Calculated properties

With DFT (r2SCAN), we obtain for Y6GaP2Se3 (C2/m) a bare Drude plasma energy of 3.08 eV, a lowest principal unscreened plasma frequency of 2.75 eV, a lowest plasmon excitation energy of 16.24 eV, a solar absorptance at zero transmittance of 62 %, a visible light transmittance of a 10 nm film of 58 % and a width of the hyperbolic region of 0.00 eV.
Calculations on Er₂Mo₂C₃ (C2/m, #12) with DFT (r2SCAN) yield a bare Drude plasma energy of 2.67 eV, a lowest principal unscreened plasma frequency of 2.06 eV, a lowest plasmon excitation energy of 17.66 eV, a solar absorptance at zero transmittance of 51 %, a visible light transmittance of a 10 nm film of 32 % and a width of the hyperbolic region of 0.00 eV.
With r²SCAN+rVV10, we obtain for CaLa2ZrAs4 (P2/m) a bare Drude plasma energy of 1.64 eV, a lowest principal unscreened plasma frequency of 1.50 eV, a lowest plasmon excitation energy of 10.87 eV, a solar absorptance at zero transmittance of 61 %, a visible light transmittance of a 10 nm film of 39 % and a width of the hyperbolic region of 0.00 eV.
Calculations on Hf3Zr3ZnBi2 (P-62m) with DFT (r2SCAN) yield a bare Drude plasma energy of 2.52 eV, a lowest principal unscreened plasma frequency of 1.55 eV, a lowest plasmon excitation energy of 16.90 eV, a solar absorptance at zero transmittance of 48 %, a visible light transmittance of a 10 nm film of 23 % and a width of the hyperbolic region of 0.00 eV.